First-principles data

| compound | space group | case | theory | remark | initial-state Si 2p core-level shift (CLS) in binding energy vs. pristine bulk, mean over 3 atoms 2.5 Å from the defect centre [eV] | initial-state Si 2p core-level shift (CLS) in binding energy vs. pristine bulk, mean over 3 atoms 3.8 Å from the defect centre [eV] |
|---|---|---|---|---|---|---|
| 4H-SiC | P63mc | Be on Si's site next to O on C's site, 4H polytype, charge 0, on the C site with 4 Si at 1.88 to 1.90 Å and the Si site with 4 C at 1.88 to 1.89 Å | r²SCAN | such values missed their lab check; the frozen core may make Si's shifts 10 to 20% too large | 1.02 | -0.24 |